2H-VSe2 in P63/mmc / rVV10 / minimum optical phonon frequency ω_min at the Γ point (imaginary modes negative): 21.74 cm-1
hexagonal GdHBr2 in P63/mmc, hexagonal / rVV10 / elastic stiffness coefficient c33: 35.33 GPa / elastic stiffness coefficient c44: 8.22 GPa / largest on-site spin moment: 6.779 μB / ν_VRH: 0.255